ZnGaAsTe (P-3m1) by r2SCAN+rVV10 -> incompressibility 33 GPa
rhombohedral SnGe3W4O16 (R3) by r²SCAN -> incompressibility 14 GPa